{"compound": "nitrogen on the oxygen site near the interface of a-HfO₂ on a-InGaZn₄O₇", "system": "layer: amorphous HfO₂, distance from interface 2: 5.5 Å, bonded atoms: 4 Hf", "method": "DFT-HSE06", "remark": "one site in one model; a metastable level; includes a wider rearrangement of the stack; not converged with the cell's size; this method missed its lab check; includes rebonding", "charge transition level above the a-InGaZn₄O₇ VBM for +2 → +3, at the fixed geometry of the initial charge state [eV]": 0.65, "E_relax after vertical transition (+2 → +3) [eV]": 1.74, "ΔQ between the relaxed geometries of charge states +3 and +2 [amu^½ Å]": 11.1}